Simulation summary

1. ZnMgSe2 (P-4m2, no. 115), Si substituting for Mg, atomically ordered alloy: DD-RSH-CAM highest thermodynamically stable charge state 2 e, lowest stable charge state q 0.00 e
2. AlGa7As8 (F-43m, no. 216), Pt substituting for Al, atomically ordered alloy: r2SCAN with HSE06 band edges (remark: a further charge may be stable) highest thermodynamically stable charge state 1 e
3. Ta2C (P-3m1), In on Ta's site: optB86b-vdW on r2SCAN geometries (remark: not checked against measurements) solution energy of In relative to bulk In and bulk Ta 3.33 eV
4. gallium nitride, complex of Ca substituting for Ga and the H interstitial, charge +1, spin 1/2, about C1 symmetry, nucleus: N with 3 Ga at 1.96 to 1.98 Å and 1 Ca at 2.28 Å, with the most spin: HSE06 ¹⁴N A-tensor eigenvalue of smallest magnitude -8.67 MHz, principal component of A(¹⁴N) with the second-largest magnitude -8.74 MHz, largest-magnitude principal component of the nitrogen-14 hyperfine interaction 97.2 MHz, core polarisation term of the ¹⁴N isotropic HFCC -35.9 MHz
5. S* on W(110), S at its most stable site, 1.8 atoms/nm²: rev-vdW-DF2 perpendicular height of sulfur measured from the outermost atoms of the clean surface 1.75 Å, r(S–nearest W) 2.43 Å, Bader net atomic charge Q(S) -0.81 e
6. interstitial O in the subsurface of Al/Rh-terminated RhAl(110), most stable subsurface site within 2.15 Å of the surface, 1.3 O per nm²: r2SCAN+rVV10 on rescaled rev-vdW-DF2 geometries (remark: the same calculation in rev-vdW-DF2 missed its lab check on pure metals) energy of absorption of oxygen with respect to gaseous H2O minus H2 (negative when exothermic) 2.87 eV, ΔE vs. O(ads) 3.55 eV
7. AsH3 adsorbed on bare Al(111), coverage 0.91 per nm², intact: rev-vdW-DF2 (remark: the same calculation in r2SCAN+rVV10 missed its lab check) energy of adsorption, negative when adsorption is favorable -0.28 eV
8. gas-phase reaction HfH2F2 + H2 → HfH3F + HF: collision-limit rate theory on PW6B95-D3(BJ)//ωB97X-D3(BJ) (remark: the same calculation in ωB97M-V missed its lab check on rates; no saddle was found, and the real rate may be far lower) upper limit to log₁₀ k at 100 °C (high-pressure limit, k in cm³ molecule⁻¹ s⁻¹) -41.0, upper limit to log₁₀ k at 200 °C (high-pressure limit, k in cm³ molecule⁻¹ s⁻¹) -34.1, upper limit to log₁₀ k at 300 °C (high-pressure limit, k in cm³ molecule⁻¹ s⁻¹) -29.6, upper limit to log₁₀ k at 400 °C (high-pressure limit, k in cm³ molecule⁻¹ s⁻¹) -26.4
9. bare Re(0001), ordered monolayer of the thiol C4H10S (R-SH → RS* + ½ H2, R = butyl), 3.81 molecules per nm², 1 per cell: rev-vdW-DF2 (remark: not checked against measurements) reaction energy per molecule relative to the uncoated surface and gas-phase molecules (negative = favorable) -2.29 eV, ΔE_rxn per unit area (vs uncoated surface + gas, negative if exothermic) -8.7 eV/nm², surface work function prior to functionalisation 5.29 eV
10. gaseous MoCp2(NH2)2, name: diamidobis(cyclopentadienyl)molybdenum: G0W0@ωB97X-D3(BJ)//ωB97X-D3(BJ) (remark: not checked against measurements) binding energy of occupied level 19 counted down from the HOMO, degenerate levels counted once 23.8 eV, binding energy of occupied level 20 counted down from the HOMO, degenerate levels counted once 24.3 eV, binding energy of occupied level 21 counted down from the HOMO, degenerate levels counted once 27.0 eV
11. Bi at the Σ7 (111) twist grain boundary in fcc Cu, one solute atom per 1.16 nm²: r2SCAN (remark: this method missed its lab check) impurity segregation energy from substitutional solution in bulk copper, energetically most favourable site (negative if bound) -0.53 eV
12. α-alumina, complex of Ca substituting for Al and F substituting for O, most favourable atomic arrangement for each defect charge: HSE06 (remark: the supercell may bias an open shell's anisotropy; not checked against measurements) lowest principal value of the defect elastic dipole, q = +1, Fermi energy at the valence-band maximum (expansion positive) 15.7 eV, intermediate principal value of the elastic dipole tensor (positive = expansive) for charge state +1, Fermi level at the VBM 21.0 eV, largest principal value of the elastic dipole tensor in charge state +1 with the Fermi level at the VBM (positive for lattice expansion) 27.8 eV
13. amorphous In-Ga-Zn-O (In:Ga:Zn = 3:2:1), O atom (bonded to 2 In and 2 Ga; 2.74 Å from the defect) at an O vacancy holding two H (charge 0; as two H on metals; the missing O was bonded to 1 In, 1 Ga and 1 Zn; nearest metals Ga at 1.8 Å, Zn at 1.9 Å, In at 2.2 Å, Ga at 3.2 Å and Ga at 3.5 Å): r2SCAN (remark: not checked against measurements; a learned potential made the glass; with the core hole its sign may differ) initial-state contribution to the O 1s binding energy shift from the average over O atoms in the defect-free film 0.44 eV, initial-state contribution to the O 1s binding energy shift, referenced to the same atom with no defect present 0.07 eV
14. TiO2 (rutile, P4₂/mnm, clean (110) surface), etch step *Ti + *OH + HF(g) → *Ti-F + H2O(g) (HF turning OH into H2O; once the site has reacted with 1 HF), in-plane supercell area: 1.15 nm2: r2SCAN+rVV10 (remark: not checked against measurements; a better way to the gas may need less; no saddle was found; sensitive to the slab's thickness) effective barrier including desorption, defined as the largest rise from any state to a later state 1.76 eV
15. the reaction SiH3CH3* → CH3* + SiH3* on Co/Si-terminated CoSi(100) precovered with 2.6 acac per nm², 1.56 nm² cell, acac: acetylacetonate: r2SCAN+rVV10//rev-vdW-DF2 (remark: the same calculation in rev-vdW-DF2 missed its lab check on clean surfaces' barriers; no saddle, and the path may rise further; the slab's lower magnetic state isn't used) energy barrier of the proposed pathway from the adsorbed reactant 0.97 eV, maximum energy along the proposed path relative to the separately adsorbed products 0.42 eV, top of the proposed energy profile, with the gas-phase reactant as the zero of energy 0.61 eV
16. reaction Cu(dmap)* + H* → Cu* + Hdmap* on Al/Cu-terminated η2-CuAl(001) (axes b < c < a), Hdmap: 1-dimethylamino-2-propanol, dmap: 1-dimethylamino-2-propoxide: harmonic transition-state theory on rev-vdW-DF2 (remark: this method missed its lab check on barriers; the saddle is only one stage's, and another may be higher; DFT didn't follow the whole path) log10 of the site-normalized forward rate constant in s⁻¹ at unit coverages, 200 °C -9.7, log10 of the site-normalized forward rate constant in s⁻¹ at unit coverages, 300 °C -5.8, log10 of the site-normalized forward rate constant in s⁻¹ at unit coverages, 400 °C -3.0, 300 °C reverse rate constant per site at unit coverages, log10(k/s⁻¹) 5.1